At the GW (G0W0@PBE) level, cubic BAs (F-43m) shows a computed bandgap energy of 1.8 eV. Experiment gives it a band gap of 1.82 eV (zincblende).